First-principles data

Within rigid-ion Morse (force field), ZrSi3O8 (space group Fmm2) (+3% biaxial strain in the (100) plane) is found to have a total energy per atom referenced to zero strain of 15.73 meV/atom and an average of the two in-plane principal stresses (tension taken as positive) of 4.067 GPa.
Zr2NbO6 (space group P-3m1) (+3% biaxial strain in the (0001) plane) was studied in PET-OMAD-S (machine-learned potential), where its total energy per atom referenced to zero strain equals 15.52 meV/atom and its average of the two in-plane principal stresses (tension taken as positive) equals 7.785 GPa.
Within PET-OMat-S (machine-learned potential), GaAlSbBi (space group P3m1) (-1.5% biaxial strain in the (0001) plane) is found to have a total energy per atom referenced to zero strain of 4.200 meV/atom and an average of the two in-plane principal stresses (tension taken as positive) of -1.434 GPa.
Within WC, Sc2HfO5 (space group Cmc21) (-1.2% uniaxial strain along [100]) is found to have a total energy per atom referenced to zero strain of 1.190 meV/atom and a uniaxial stress σ (positive in tension) of -2.388 GPa.